DFT results

Ag3CuS3 (space group P2_1/m, no. 11) was studied in r2SCAN, where its largest atomic moment equals 0.21 μB, its magnetisation equals 0.00 T, its size of the spin polarisation at Fermi level equals 0.00 % and its lead of parallel spins over the best other order equals -16 meV per magnetic atom.